Computed values

DFT-LDA predicts that rhombohedral In2Al3P5 (space group No. 166) has a near-Fermi-level density of states (DOS, window half-width ≈ 0.2 eV) of 0.440 states/eV per atom. rigid-ion Morse (force field) gives SnGeSiO6 (space group P312) a V/N of 9.9 Å³/atom. DFT (PBEsol) predicts that GaAl6P4As3 (space group R3m) (-1% biaxial strain in the (11-20) plane) (remark: without LO-TO splitting) has a highest optical phonon frequency at Γ of 468 cm-1. SG4 predicts that zinc blende AlAs (+1.5% biaxial strain in the (001) plane, other dimensions held) has an E(ε) − E(0) of 4.980 meV/atom and a mean biaxial stress (tension positive) of 2.321 GPa. DD-RSH-CAM predicts that Ba4CaTe5 (space group I4/mmm) has a calculated direct gap E_g,dir of 2.648 eV. vdW-DF3-opt2 predicts that BaMgAl (space group I4/mmm) has an E_f of -0.16 eV per atom. MACE-MPA-0 (machine-learned potential) predicts that AcLaTl2Se2S2 (space group P2/m) has a shear modulus (VRH average) of 17.92 GPa, a VRH Young's modulus of 45.97 GPa, a highest zone-center phonon frequency of the computed cell of 214.9 cm-1, an alloy formation enthalpy from the P2/m parent compounds AcLaTl2Se4 and AcLaTl2S4 of 4.190 meV/atom, a ν_VRH of 0.283 and a longitudinal sound velocity v_l (polycrystalline) of 3.047 km s⁻¹. DFT (PBEsol) predicts that epsilon-Au3In (+1.5% biaxial strain in the (001) plane, other dimensions held) (remark: without LO-TO splitting) has a highest optical phonon frequency at Γ of 144 cm-1. PBEsol+SOC predicts that orthorhombic Pb2SnSTeSe (space group No. 44) (remark: doubtful: the gap is so narrow that the bands may be crossed or inverted) has a calculated band gap of 0.05 eV. r2SCANh gives rhombohedral GaInS2 (space group No. 160) a calculated band gap of 1.30 eV. DFT (PBEsol) predicts that fcc Ca (+1.5% uniaxial strain along [111]) has a phonon-limited in-plane resistivity ρ_ab at 300 K of 10.29 μΩ cm, a phonon contribution to the c-axis resistivity at 300 K of 9.842 μΩ cm, an electron-phonon coupling constant λ of 0.154 and a mean free path l_e of conduction electrons at 300 K of 14.49 nm. In the lab, unstrained Ca (Fm-3m) shows a resistivity of 3.45 μΩ cm (given as electrical conductivity). In the lab, unstrained Ca (fcc, Fm-3m) shows a resistivity of 3.6 μΩ cm (295 K). DFT (PBEsol) predicts that trigonal WSi5C6 (space group No. 156) (remark: without LO-TO splitting) has a highest optical phonon frequency at Γ of 884 cm-1. DFT (r2SCAN) gives monoclinic SrCa5P3At3 (space group No. 8) (at 6 GPa) a calculated direct gap E_g,dir of 2.002 eV. DFT (r2SCAN) gives tetragonal MgRh2NiC (space group No. 123) (-1.6% biaxial strain in the (110) plane) a lowest optical phonon frequency at Γ (imaginary shown as negative) of 51.89 cm-1. hybrid DFT (HSE06) gives orthorhombic Mg3MnFe2Pt6 (space group No. 65) (remark: not the ground state) an E_f of -0.79 eV per atom. Stillinger-Weber (force field) gives tetragonal Zn2SSe (space group No. 115) a V/N of 21.5 Å³/atom.